DFT results

According to r2SCAN+rVV10 with HSE06 band edges, Bi2O3(10-1) on top of Si3Ge(110) [diamond structure (100)] has a valence band offset Ev(film) − Ev(substrate) of -0.738 eV and a conduction band offset Ec(film) − Ec(substrate) of 1.50 eV.
According to r2SCAN+rVV10, Bi3Se4(0001) with a NbB(001) overlayer has a work per unit area to separate the interface into two free surfaces of 2.11 J m-2, a shortest interfacial contact distance of 1.99 Å and a work function difference (film minus the substrate) of -1.55 eV.
At the dielectric-dependent PBE0 level, the GaN/a-Al0.5Si0.5O0.7N0.7 interface (remark: a learned potential made the glass) shows a theoretical forbidden gap width of the dielectric of 5.86 eV.
At the r2SCAN+rVV10 with HSE06 band edges level, a Tl(0001) contact to hexagonal MoTe2(0001) (remark: this method failed a lab check: a barrier's change between two metals on one substrate) shows an n-type SBH of 0.235 eV and a p-type SBH of 0.973 eV.